Calculations on the initial uptake of tetraisopropoxohafnium with no inhibitor on clean Cu(111) vs. β-Si$_3$N$_4$(0001) bearing 6.0 OH/nm² and 6.0 NH/nm² (precursor at 10 Pa) with transition-state theory on r2SCAN+rVV10 (no better than guessing on published processes) (remark: this method missed its lab check on sticking probabilities; first steps on ideal surfaces, not a film's selectivity; the slab has a lower form; this approach missed its lab check on selectivity; uptake on Cu(111) may be too high) yield a lg of the uptake rate on Cu(111) relative to that on hydroxylated Si$_3$N$_4$, at 150 °C of 0.0, a lg of the uptake rate on Cu(111) relative to that on hydroxylated Si$_3$N$_4$, at 250 °C of 0.0 and a lg of the uptake rate on Cu(111) relative to that on hydroxylated Si$_3$N$_4$, at 350 °C of -0.1.